formula & space group & system & method & remark & result \\
\hline
Si4AsN3O2 & P1 & - & SevenNet-0 (machine-learned potential) & - & θ$_D$ from the mean sound velocity 507.0 K \\
tetragonal Ni2 Pu2 Sn1 & #127 & (100)-oriented surface, 3.5 Å thick & GGA-PBEsol & not the ground state & density of states N(E) averaged over approximately E$_F$ ± 0.2 eV 4.229 states/eV per atom; spin polarisation near the Fermi level 87.31 %; largest single-site spin moment (m$_{max}$) 4.826 μ_B \\